- cubic RbGd2F7 in Fd-3m, #227: DFT-PBE theoretical direct gap Eg^dir 4.28 eV
- Sr(OH)2 in Pnma: r2SCAN+rVV10 theoretical direct gap Eg^dir 4.94 eV
- Li5TlO4 in Pmmn: DFT-HSE06 theoretical direct gap Eg^dir 3.07 eV
- Cs2Sr3Ge2Si6 in R-3m: DFT-HSE06 theoretical direct gap Eg^dir 1.59 eV
- tetragonal Zr2Ni2InSb in I-42d, #122: DFT-PBE theoretical direct gap Eg^dir 0.48 eV
- monoclinic Li2ZnO2 in P21/m, #11: DFT-r2SCAN theoretical direct gap Eg^dir 3.03 eV
- trigonal HfSeS in P3m1, #156: DFT-PBE theoretical direct gap Eg^dir 1.62 eV
- monoclinic BaTi2O5 in C2, #5: DFT-HSE06 theoretical direct gap Eg^dir 4.21 eV